Simulation summary

interstitial O near the interface of amorphous Al2O3 on bixbyite In2O3(001), 2.7 Å into the amorphous Al2O3 from interface 2, bonded to 1 Al + 1 In + 1 O at charge +2, bonded to 3 Al at charge -2 by DFT-r2SCAN (remark: one site in one model; a metastable level in HSE06; the glass itself may hold the carrier; not converged with the cell's size; its depth differs with its charge; the same calculation in HSE06 missed its lab check) → position of the +2/+1 defect level above the bixbyite In2O3 valence band maximum 0.60 eV